Calculations on the ordered Hf$_{0.5}$Zr$_{0.5}$O$_{2}$(100) surface in #65 (film 10.2 angstroms in thickness) with r2SCAN meta-GGA yield a mean distance to the closest neighbouring atom of 2.017 Å, a separation of the film's two opposite outermost atomic planes of 9.444 Å and a minimum nearest-neighbour distance of 1.957 Å.
Calculations on the (111) surface of PdAl2 in Fm-3m (6.9 Å film) with DFT (PBE) yield a mean distance to the closest neighbouring atom of 2.512 Å, a separation of the film's two opposite outermost atomic planes of 4.563 Å and a minimum nearest-neighbour distance of 2.496 Å.